Simulation summary

LuZrPSe (R3m) by r²SCAN -> cell volume per atom 21 Å³ per atom
ScHfZr3 (Cm) by GGA-PBEsol -> cell volume per atom 22 Å³ per atom
ZnLa2N2 (I4/mmm) by TASK -> DOS near EF (about ±0.4 eV) 0.294 states/eV per atom
MgZnCdSe2Te (Cm) by HISS -> computed bandgap energy 1.9 eV
ordered Ge0.625Si0.375 (Cm), +2% biaxial strain in the (010) plane by HSE06 -> maximum distance from Si to its first-shell neighbors 2.454 Å, strain along the (010) plane normal -0.759 %
TaMo2Mn (Immm) by GGA-PBEsol -> aggregate shear-wave velocity VS 2.974 km s⁻¹, Debye temperature from elastic constants 404.7 K
CaCo2Si2 (I4/mmm), +3% uniaxial strain along [110] by HSE06 (remark: without LO-TO splitting) -> maximum zone-center phonon frequency (no LO-TO splitting) 393 1/cm
Na2AgCl3 (Immm), -1% biaxial strain in the (001) plane by HSE06 -> computed lowest direct band-gap energy E_dir 4.567 eV, strain energy per atom 0.677 meV per atom, ⟨σ∥⟩ (tension positive) -0.487 GPa
BaTiNb2O8 (C2/m) by AM05+U -> computed lowest direct band-gap energy E_dir 3.463 eV
IrNi4 (I4/m) by N12 -> cell volume per atom 11 Å³ per atom
RbLiZnSe2 (I-4m2) by GGA-PBEsol (remark: without LO-TO splitting) -> maximum zone-center phonon frequency (no LO-TO splitting) 376 1/cm
AgCu3Al4 (Cmmm) by HSE06 -> cell volume per atom 14 Å³ per atom
MgZnSb2O7 (C2) by GGA-PBEsol -> aggregate shear-wave velocity VS 2.313 km s⁻¹, Debye temperature from elastic constants 321.7 K
ScZrLiZn (P4mm) by r²SCAN -> ρλ perpendicular to the c-axis 24.13 10⁻¹⁶ Ω m², product of resistivity and electron mean free path along the c direction 24.05 10⁻¹⁶ Ω m²
Al2Cl2I3Br (P1) by HSE06+D3(BJ) -> average electron effective mass 0.77 m0
ordered Ga0.5Al0.5As0.75Sb0.25 (Cmm2), +1% uniaxial strain along [010] by GFN1-xTB (tight binding) -> strain energy per atom 0.489 meV per atom, uniaxial stress (+ tensile, − compressive) 0.672 GPa
SrCaPb2TeS3 (Pm), on the lattice of SrCaSn2TeS3 by GGA-PBEsol -> softest optical mode frequency at q = 0 (negative if unstable) 30.78 1/cm, mean high-frequency relative permittivity 8.456, long-wavelength index of refraction (isotropic average) 2.908
Sb3AlNAs3 (Cm), on the lattice of In3AlNAs3 by LDA -> DOS near EF (about ±0.2 eV) 0.408 states/eV per atom
InBrCl2 (P1) by HLE17 -> computed lowest direct band-gap energy E_dir 3.643 eV
Mg4ZnSe5 (R3m), at 1.5 GPa by HSE06 -> computed lowest direct band-gap energy E_dir 3.103 eV
Ga3NPAs (P3m1), at 15 GPa by GGA-PBEsol -> cell volume per atom 16 Å³ per atom
ordered In0.125Al0.875N (P3m1), on the lattice of GaAl7N8 by HISS+SOC -> computed bandgap energy 3.4 eV
WRuIr2 (I-4m2) by PET-OMat-S (machine-learned potential) (remark: without LO-TO splitting) -> maximum zone-center phonon frequency (no LO-TO splitting) 174 1/cm
CaTlO6I (P312) by r2SCAN+D3(BJ)-ATM -> ΔHf -1.3 eV/atom
LuMo5 (P4/mmm) by HSE12+SOC -> DOS near EF (about ±0.2 eV) 0.572 states/eV per atom
In3Al3P5Bi (Cm) by PBEsol+D3 (remark: doubtful: it includes the strain energy of another functional's geometry) -> ΔHf -0.2 eV/atom
SrPbSO6 (P312) by GGA-PBEsol -> Hill shear modulus 41.59 GPa, VRH Young's modulus 109.4 GPa, C11 212.1 GPa, C12 122.7 GPa, C13 48.96 GPa
ordered In0.125Sc0.125Al0.75N (P3m1) by r²SCAN -> directionally averaged hole effective mass (harmonic mean) 0.860 m0
Mo2MnVPt4 (Cmmm) by GGA-PBEsol -> ΔHf -0.4 eV/atom
ordered ZnS0.25Se0.75 (Pmmm) by r²SCAN -> ΔHf -0.6 eV/atom
ordered Hf0.8Zr0.2 (I4/m) by HSE06 -> computed bandgap energy 0.0 eV
Fe2CoPtNi2 (P4mm), -2.4% biaxial strain in the (110) plane by r2SCAN+rVV10 -> cell volume per atom 12 Å³ per atom